First-principles data

Formula & Case & Functional & Remark & Smallest bond length d(Al–O) [Å] & Maximum Al–O bond length [Å] & d(Al–N_ads) [Å] \\
\hline
clean α-Al$_{2}$O$_{3}$(0001) & surface Al atom (bonded to 3 O, and to N of the adsorbate; 0.3 Å above the adsorbate-free surface's top heavy atom; one of 2 alike) beside intact adsorbed ZrCp(NMe2)3, coverage 0.73 per nm² & r2SCAN+rVV10 & partly dissociated, with a bond stretched by over 18%; at best metastable, as a reacted form is lower & 1.69 & 1.79 & 1.91 \\